Simulation summary

Within PBE, CaCu3Zn2 (space group Cmmm) (-3% biaxial strain in the (010) plane) (remark: doubtful) is found to have an average in-plane stress (tensile positive) of -4.508 GPa.
Within PBE, zinc tin oxide (ZnSnO3) (space group R32) (biaxial ε_∥ = +2.4%, (0001) plane) is found to have an average in-plane stress (tensile positive) of 6.918 GPa.
Mo3ReS5Se3 (space group P3m1) (biaxial ε_∥ = -0.8%, (0001) plane) was studied in PBE+D3(BJ), where its average in-plane stress (tensile positive) equals -1.525 GPa.
ScInGaAlO6 (space group R3) (+3% biaxial strain in (0001), no Poisson relaxation) was studied in PBEsol, where its average in-plane stress (tensile positive) equals 13.31 GPa.